Simulation summary

At the optB88-vdW//rev-vdW-DF2 level, the reaction O2* → 2 O* on Ir(111) precovered with 7.8 Cl per nm² (1.03 nm² cell) (remark: the same calculation in rev-vdW-DF2 missed its lab check on clean surfaces' barriers; the layer rearranges into a higher form than its reference, and a lower one may exist; the search may have missed a lower arrangement of the layer; any barrier to entering the layer is left out) shows an energy of the transition state relative to the gas-phase reactant of -0.87 eV. According to rev-vdW-DF2//r2SCAN+rVV10, the reaction AlMe2(OiPr) → AlMe(OiPr)* + Me* (dissociative adsorption) on clean (-111) face of m-ZrO2 (simulation cell of area 1.33 nm²) (remark: r2SCAN+rVV10 missed its lab check on barriers) has an activation barrier (from the adsorbed state) of 0.64 eV, a transition-state energy (relative to the separated reactants) of -2.28 eV and a reverse barrier of 0.26 eV.